DFT results

r2SCAN+U+rVV10 gives the MgCuP₂O₇ (100) surface [P1̄] a surface energy of 0.70 J/m².
r2SCAN+rVV10 predicts that Cu₂K₂Te₅ [Cmcm] has a net spin moment of 0.00 Bohr magnetons per atom.
r2SCAN predicts that Fe₂Mn₃Ge₃ [P6₃/mcm] has a ρ_calc of 7.49 g/cm³, a decomposition energy (negative if stable) of 15 meV atom⁻¹, an E_coh of 3.97 eV/atom and a Fermi-level density of states of 0.44 per eV per atom.
r2SCAN predicts that the (110) surface of GaTi8Nb8Sb7O48 [P1] has a surface energy of 0.87 J/m².
r2SCAN gives the (010) surface of ZnAl2GeN4 [Pmn21] (remark: about 0.6 eV less on a face of like energy) a semilocal IP of 6.40 eV and an electron affinity at the semilocal level of 2.84 eV.
r2SCAN+U predicts that the (1-21) surface of Li2MnW2O8 [P-1] has an ionization potential (IP) of 6.30 eV.
a search for surface states (r2SCAN) predicts that MgBeS2 [I-42d] (remark: may differ on a face or cut of like energy) has a calculated extent of unoccupied surface states into the band gap of 0.00 eV, a calculated energy by which filled surface states extend into the bandgap of 0.01 eV and a calculated energy range of the band gap covered by surface states of 0.01 eV.
r2SCAN gives interstitial S in BaNiGe [Pnma] an interstitial sulfur binding energy of 1.45 eV, a relaxation volume of one S interstitial of 25.9 Å3 and a Δμ_tot of the cell upon incorporation of a single S atom of 0.00 μB.
HSE06, as a correction to r2SCAN predicts that the Mo₂Mg₄O₉ (102̄) surface [C2/c] has an E_vac − E_C (HSE06) of 3.78 eV and an ionisation energy (IE) of the most stable crystal face calculated with HSE06 of 5.62 eV.
r2SCAN+rVV10 predicts that the Pb₃Zr₅ (101̄2) surface [P6₃/mcm] has a vacuum work function of 4.09 eV.
r2SCAN gives Au₃NaGe [Pa3̄] a modulus of elasticity in shear of 25 GPa and a Young modulus of 68 GPa.
r2SCAN predicts that interstitial Si in SrHfO3 [Pnma] has a relaxation volume of one Si interstitial of 18.9 Å3 and a Δμ_tot of the cell upon incorporation of a single Si atom of 0.00 μB.
r2SCAN+rVV10 gives CuPt-ordered InGaP2 [R3m] a Wulff shape flatness of 1.
r2SCAN+U predicts that GeMoO4 [C2/m] has a ρ_calc of 6.20 g/cm³ and a decomposition energy (negative if stable) of 34 meV atom⁻¹.
r2SCAN+rVV10 gives the Hf₂S (101̄0) surface [P6₃/mmc] a surface energy of 2.08 J/m².
r2SCAN+rVV10 gives ordered Mg₀.₈Cd₀.₂Se [Cmc2₁] a ρ_calc of 3.79 g/cm³, a decomposition energy (negative if stable) of 13 meV atom⁻¹ and an E_coh of 3.51 eV/atom.
HSE06 gives Li2Ta4O11 [R-3c] a calculated band gap E_g of 5.02 eV.
r2SCAN+rVV10 predicts that the (021) surface of ScCuIn2 [Cmcm] has a vacuum work function of 3.95 eV.
r2SCAN predicts that a neutral oxygen vacancy in Ca₂GeO₄ [I4₁/acd] has a net magnetic moment of the vacancy supercell relative to the pristine supercell of 0.00 μB.
HSE06 predicts that AgSi₂₃O₄₈ [P1] has a calculated band gap E_g of 2.22 eV.
r2SCAN gives Ga₃CoZr₃ [C2/m] a largest atom-resolved magnetic moment of 1.34 μB, a μ_0M of 0.00 T, an absolute spin polarisation at the Fermi level of 0.00 % and a lowest energy among non-FM spin configurations, referenced to FM of -50 meV per magnetic atom.
r2SCAN predicts that IrCrO₄ [Cmmm] has a modulus of elasticity in shear of 114 GPa and a Young modulus of 299 GPa.
r2SCAN gives phosphorus at an interstitial site in Nb₃SiC [Cmcm] (remark: with one C atom pushed out of its site, with the framework broken) an interstitial phosphorus binding energy of -2.81 eV.
RPBE gives the In₃Rh (100) surface [P4₂/mnm] a vacuum work function of 3.86 eV.